Calculated properties

formula & case & theory & remark & result \\
\hline
interstitial O in a stack of monoclinic HfO2(010) between TiN(001) electrodes with 7.5 more O per nm² & in the electrode's outer plane at interface 2, 9.4×10¹³ per cm² & HSE06 & one site in one model; the defect moves or rebonds away from this site; includes a wider rearrangement of the stack; not checked against measurements & E_f(EF,electrode) relative to molecular O₂ -2.27 eV \\
O vacancy in a stack of monoclinic HfO₂(010) sandwiched between Mo(110) electrodes & in m-HfO₂, 7.1 Å from the outermost atomic plane of the electrode at interface 2, coordinated by 3 Hf, 9.4×10¹³ cm⁻² & LAK & one site in one model; not checked against measurements & E_f(EF,electrode) relative to molecular O₂ 6.72 eV; scavenging energy for moving this site's O to an interstitial site inside the electrode (negative = favourable) 6.11 eV; ΔE(O: this site → nearer interface), negative if favorable 1.79 eV \\
interstitial H in a stack of monoclinic HfO2(010) between W(110) electrodes with 5.6 more O per nm² & 9.4×10¹³ defects/cm² in monoclinic HfO₂, 10.4 Å from the electrode's outermost atomic layer at interface 1 & r²SCAN & one site in one model; only one void was searched; not checked against measurements & E_f(EF,electrode) relative to molecular H₂ 1.43 eV \\
interstitial F in a stack of amorphous HfO2 between Ru(0001) electrodes & 2.7 Å inside the electrode from interface 1, 10.5×10¹³ per cm² & HSE06 & one site in one model; run without spin; not checked against measurements & E_f(EF,electrode) relative to molecular F₂ 3.20 eV \\
an O vacancy in a stack of amorphous ZrO2 between TiN(001) electrodes & 2.0 Å from the electrode's outer plane at interface 1, at a site bonded to 1 Ti + 3 Zr, 8.6×10¹³ per cm² & r²SCAN & one site in one model; not checked against measurements & E_f(EF,electrode) relative to molecular O₂ 5.62 eV; scavenging energy for moving this site's O to an interstitial site inside the electrode (negative = favourable) 7.24 eV; energy to transfer this site's O onto an already vacant N site of the electrode (negative if energetically favourable) 1.00 eV \\
interstitial H in an Mo(110)-electroded amorphous SiO₂ stack with an areal O excess of 1.8 nm⁻² & 3.8 Å deep in the electrode from interface 1, areal density 8.9×10¹³ cm⁻² & HSE06 & one site in one model; includes a wider rearrangement of the stack; not checked against measurements & E_f(EF,electrode) relative to molecular H₂ 0.26 eV \\
TiN(001)/a-Al₂O₃/TiN(001) stack with an interstitial O & 2.5 Å deep in the electrode from interface 1, areal density 8.6×10¹³ cm⁻² & HSE06 & one site in one model; the defect moves or rebonds away from this site; includes a wider rearrangement of the stack; not checked against measurements & E_f(EF,electrode) relative to molecular O₂ 0.86 eV \\
V_N defect in the TaN(001)–m-HfO₂(001)–TaN(001) sandwich & depth in electrode 4.2 Å (from interface 1), coordination 6 Ta, sheet density 7.5×10¹³ cm⁻² & HSE06 & one site in one model; not checked against measurements & E_f(EF,electrode) relative to molecular N₂ 1.40 eV \\
O_N substitution in the TiN(001)/amorphous Ta₂O₅/TiN(001) sandwich containing 5.2 extra O per nm² & depth in electrode 4.3 Å (from interface 1), coordination 6 Ti, sheet density 8.6×10¹³ cm⁻² & HSE06 & one site in one model; not checked against measurements & formation energy with the electron reservoir at the electrode Fermi level and O₂ and N₂ molecules as the atomic reservoirs -1.47 eV \\
O vacancy in a stack of amorphous HfO2 and amorphous SiO2 between TiN(001) electrodes with 1.7 more O per nm² & 2.0 Å from the electrode surface plane at interface 2 (a-SiO₂), coordinated by 1 Si + 1 Ti, 8.6×10¹³ cm⁻² & r²SCAN & one site in one model; not checked against measurements & E_f(EF,electrode) relative to molecular O₂ 5.69 eV; scavenging energy for moving this site's O to an interstitial site inside the electrode (negative = favourable) 7.22 eV; energy to transfer this site's O onto an already vacant N site of the electrode (negative if energetically favourable) 1.11 eV; ΔE(O: this site → nearer interface), negative if favorable 3.14 eV \\
La at the position of one Hf atom in amorphous HfO₂ between Pt(111) electrodes & distance to the outermost electrode plane 8.9 Å, interface 2, in am-HfO₂, coordination 7 O, sheet density 9.9×10¹³ cm⁻² & LAK & one site in one model; includes a wider rearrangement of the stack; run without spin; not checked against measurements & defect formation energy (DFE) at the electrode's EF, w.r.t. La(dhcp) and Hf(hcp) 0.35 eV \\
substitutional Cl at the O site in orthorhombic Hf₀.₅Zr₀.₅O₂ between TiN(111) electrodes with an excess of 5.6 O per nm² & in o-Hf₀.₅Zr₀.₅O₂, 7.3 Å from the electrode surface plane at interface 1, 2 Hf + 1 Zr site coordination, areal density 6.3×10¹³ cm⁻² & HSE06 & one site in one model; includes a false magnetism of the electrode; far spins add noise; not checked against measurements & formation energy with the electron reservoir at the electrode Fermi level and Cl₂ and O₂ molecules as the atomic reservoirs 5.66 eV \\
F on O's site in a stack of monoclinic HfO2(001) between Ti3AlC(001) electrodes & 8.6 Å from the electrode's outer plane at interface 1, in the monoclinic HfO2, at a site bonded to 3 Hf, 7.5×10¹³ per cm² & r²SCAN & one site in one model; far spins add noise; not checked against measurements & formation energy with the electron reservoir at the electrode Fermi level and F₂ and O₂ molecules as the atomic reservoirs 1.04 eV \\
oxygen interstitial in an amorphous Al₂O₃ capacitor stack with Ru(0001) electrodes & z = 8.3 Å from the electrode's outer plane, interface 1, within a-Al₂O₃, 10.5×10¹³ cm⁻² & HSE06 & one site in one model; includes a wider rearrangement of the stack; a lone defect's would differ; run without spin; only one void was searched; not checked against measurements & E_f(EF,electrode) relative to molecular O₂ -2.37 eV \\
O vacancy in amorphous SiO₂ stack with TiN(001) electrodes and 1.7 extra O per nm² & N = 8.6×10¹³ cm⁻², 2.0 Å from the electrode's outermost plane at interface 1, site with 2 Si and 1 Ti bonds & r²SCAN & one site in one model; not checked against measurements & E_f(EF,electrode) relative to molecular O₂ 5.59 eV; scavenging energy of this site's O into the electrode onto an inner N site, the displaced N moving towards or into the interface (negative if favorable) 3.70 eV; energy to transfer this site's O onto an already vacant N site of the electrode (negative if energetically favourable) 0.89 eV; ΔE(O: this site → nearer interface), negative if favorable 1.63 eV \\
C_O in an amorphous-Al₂O₃ stack between Mo(110) electrodes carrying 6.2×10¹⁴ additional O per cm² & N = 8.9×10¹³ cm⁻², 0.9 Å from the electrode's outermost plane at interface 1, site with 1 Al and 3 Mo bonds & r²SCAN & one site in one model; the defect moves or rebonds away from this site; includes another atom's leaving its site; includes a wider rearrangement of the stack; not checked against measurements & ΔEf at the electrode Fermi energy (reference states: graphite, O₂ molecule) 3.15 eV \\
La_Ta in the TaN(001)/a-Al₂O₃/TaN(001) stack with 4.8 excess O per nm² & N = 8.0×10¹³ cm⁻², 0.8 Å from the electrode's outermost plane at interface 1, site with 5 N and 1 O bonds & LAK & one site in one model; includes a wider rearrangement of the stack; not checked against measurements & formation energy at the electrode's Fermi level (against double hcp La and bcc Ta) -1.62 eV \\
N occupying one O lattice site in an orthorhombic-phase Hf₀.₅Zr₀.₅O₂ stack with W(001) contacts on both sides & N = 7.5×10¹³ cm⁻², 1.9 Å from the electrode's outermost plane at interface 1, site with 2 Hf and 1 W bonds & HSE06 & one site in one model; not checked against measurements & formation energy with the electron reservoir at the electrode Fermi level and N₂ and O₂ molecules as the atomic reservoirs 2.76 eV \\